[DFT-r2SCAN] Co1 Ga8 Ni3 Sr4 [Cm]: heat of formation = -0.44 eV per atom
[DFT-r2SCAN] Bi1 Sb1 Ti2 [R3̄m]: heat of formation = -0.23 eV per atom
[DFT-PBEsol] Fe1 Ni1 Pd1 [Ama2]: heat of formation = -0.02 eV per atom
[PET-OMAD-S+D3(BJ) (machine-learned potential)] As2 B3 Ga1 N1 P1 [Cm]: heat of formation = -0.10 eV per atom
[DFT (LDA)] Ba1 Li1 Si1 [P6₃/mmc] (remark: doubtful: it includes the strain energy of another functional's geometry): heat of formation = -0.19 eV per atom
[SevenNet-l3i5 (machine-learned potential)] Cu2ZrO3 [P21/m] (remark: doubtful: it includes the strain energy of another functional's geometry): heat of formation = -1.70 eV per atom
[MS1] Cd1 F6 Nb1 [Fm3̄m]: heat of formation = -2.59 eV per atom
[revTPSS] Cu1 In6 Sb2 [P6̄2m] (remark: doubtful: it includes the strain energy of another functional's geometry): heat of formation = 0.04 eV per atom
[WC] Bi1 Ga1 O4 [Cmmm]: heat of formation = -1.20 eV per atom
[r2SCAN+D3(BJ)] Cl3 F3 Ge1 Si1 [C2/m]: heat of formation = -1.86 eV per atom
[PBEsol+D3] Ga2SbAs [Ima2] (remark: doubtful: it includes the strain energy of another functional's geometry): heat of formation = -0.10 eV per atom
[DFT-PBEsol] Co3 Nb1 Ni2 [P4/mmm]: heat of formation = 0.08 eV per atom
[rev-vdW-DF2] ZrSn3Se8 [Cm]: heat of formation = -0.56 eV per atom
[r2SCAN+rVV10] MgCdPd4Ga2 [P4/mmm]: heat of formation = -0.61 eV per atom
[rVV10] PdSe [P63/mmc]: heat of formation = -0.24 eV per atom
[DFT-PBEsol] MgLa2CoCd [P4/mmm]: heat of formation = -0.16 eV per atom
[r2SCAN+rVV10] LaRhPtSi2 [P4/nmm]: heat of formation = -1.19 eV per atom
[DFT-PBEsol] Hf1 Mn4 Sc1 [P4/mmm]: heat of formation = 0.00 eV per atom
[DFT (LDA)] Hf1 K1 S2 [R3̄m]: heat of formation = -1.79 eV per atom
[DFT-HSE06] N1 P1 V3 [I4/mcm] (remark: doubtful: it includes the strain energy of another functional's geometry): heat of formation = -0.93 eV per atom
[DFT-r2SCAN] Ge3 Si1 [Pmma]: heat of formation = 0.01 eV per atom
[DFT-r2SCAN] Ge2 Ni1 V2 [C2/m]: heat of formation = -0.21 eV per atom
[PET-OMat-S (machine-learned potential)] MoB4 [Immm]: heat of formation = -0.13 eV per atom
[WC] B2Al2P3Sb [Cm] (remark: doubtful: it includes the strain energy of another functional's geometry): heat of formation = -0.17 eV per atom